Within r²SCAN on r²SCAN+rVV10 geometries, 2H-WSe2 (P63/mmc) with a substitutional As_Se density of 6.7×10²⁰ cm⁻³ (2.08% of the Se sublattice) (bulk layered structure, periodically repeated neutral impurities, r2SCAN+rVV10 lattice of the pure host, spin-orbit coupling not included) (remark: not checked against measurements) is found to have a change in VBM energy due to doping, with the host atom cores as reference of 0.079 eV, a Bloch spectral weight of the VB edge of 95 %, an As contribution to the valence band maximum of 3.0 %, a conduction-band shift ΔEc relative to the undoped crystal, aligned at the host cores of 0.028 eV, a spectral weight retained by the conduction band edge of 99 % and an As contribution to the conduction band minimum of 0.2 %.
Within HSE06 on r²SCAN geometries, lead-doped SnO2 (space group P42/mnm) with 6.25% of the tin substituted (1.7×10²¹ dopant atoms/cm³) (neutral dopants arranged periodically, fixed undoped r2SCAN cell, without spin-orbit interaction) (remark: not checked against measurements) is found to have a change in VBM energy due to doping, with the host atom cores as reference of -0.021 eV, a Bloch spectral weight of the VB edge of 99 %, a Pb contribution to the valence band maximum of 0.0 %, a conduction-band shift ΔEc relative to the undoped crystal, aligned at the host cores of -0.177 eV, a spectral weight retained by the conduction band edge of 96 % and a Pb contribution to the conduction band minimum of 9.9 %.
Within DFT (r2SCAN), GaAs (F-43m) with Sn on 3.12% of the Ga sites (6.9×10²⁰ cm⁻³) (periodic array of neutral dopants, at the undoped r2SCAN lattice, no spin-orbit coupling) (remark: not checked against measurements) is found to have a change in VBM energy due to doping, with the host atom cores as reference of -0.043 eV, a Bloch spectral weight of the VB edge of 100 %, a Sn contribution to the valence band maximum of 0.8 %, a conduction-band shift ΔEc relative to the undoped crystal, aligned at the host cores of -0.074 eV, a spectral weight retained by the conduction band edge of 95 % and a Sn contribution to the conduction band minimum of 3.7 %.
Within DFT (r2SCAN), InP (F-43m) with Se on 6.25% of the P sites (1.2×10²¹ cm⁻³) (periodic array of neutral dopants, at the undoped r2SCAN+rVV10 lattice, no spin-orbit coupling) (remark: not checked against measurements) is found to have a change in VBM energy due to doping, with the host atom cores as reference of -0.110 eV, a Bloch spectral weight of the VB edge of 98 %, a Se contribution to the valence band maximum of 3.1 %, a conduction-band shift ΔEc relative to the undoped crystal, aligned at the host cores of -0.142 eV, a spectral weight retained by the conduction band edge of 99 % and a Se contribution to the conduction band minimum of 2.5 %.
β-Ga2O3 (space group C2/m) doped with 6.3×10²⁰ cm⁻³ In substituting for 1.67% of the Ga (ordered neutral dopants, site CN = 6 (O neighbors), undoped-host lattice (r2SCAN), w/o SOC) was studied in LAK on r²SCAN geometries (remark: not checked against measurements), where its change in VBM energy due to doping, with the host atom cores as reference equals -0.006 eV, its Bloch spectral weight of the VB edge equals 99 %, its In contribution to the valence band maximum equals 0.2 %, its conduction-band shift ΔEc relative to the undoped crystal, aligned at the host cores equals 0.007 eV, its spectral weight retained by the conduction band edge equals 100 % and its In contribution to the conduction band minimum equals 1.5 %.
Within LAK on r²SCAN+rVV10 geometries, 2H-WS2 (P63/mmc) with a substitutional Cl_S density of 5.7×10²⁰ cm⁻³ (1.56% of the S sublattice) (bulk layered structure, periodically repeated neutral impurities, r2SCAN+rVV10 lattice of the pure host, spin-orbit coupling not included) (remark: not checked against measurements; its carriers are neither clearly free nor bound) is found to have a change in VBM energy due to doping, with the host atom cores as reference of -0.024 eV, a Bloch spectral weight of the VB edge of 99 %, a Cl contribution to the valence band maximum of 0.2 % and an exchange splitting of the valence band maximum (minority minus majority spin) of 0.027 eV.
Within TASK on r²SCAN geometries, H-doped β-Ga2O3 (C2/m, 2.78% of O sites substituted, 1.6×10²¹ cm⁻³) (dopants: neutral and periodic, site neighbors: 3 Ga (1 tetrahedral), lattice: undoped r2SCAN, site symmetry: m, SOC: off) (remark: not checked against measurements; another form is close in energy, and other methods may prefer it) is found to have a change in VBM energy due to doping, with the host atom cores as reference of -0.048 eV, a Bloch spectral weight of the VB edge of 90 %, a H contribution to the valence band maximum of 0.0 %, a conduction-band shift ΔEc relative to the undoped crystal, aligned at the host cores of 0.109 eV, a spectral weight retained by the conduction band edge of 93 % and a H contribution to the conduction band minimum of 1.4 %.
Within LAK on r²SCAN geometries, Tl-doped SiGe (F-43m, 7.3×10²⁰ cm⁻³, 3.12% of Si sites substituted) (long-range-ordered alloy, regularly spaced neutral dopants, constrained to the pristine r2SCAN cell, no SO coupling) (remark: not checked against measurements) is found to have a change in VBM energy due to doping, with the host atom cores as reference of 0.245 eV, a Bloch spectral weight of the VB edge of 80 %, a Tl contribution to the valence band maximum of 7.9 %, a conduction-band shift ΔEc relative to the undoped crystal, aligned at the host cores of 0.050 eV, a spectral weight retained by the conduction band edge of 97 % and a Tl contribution to the conduction band minimum of 1.2 %.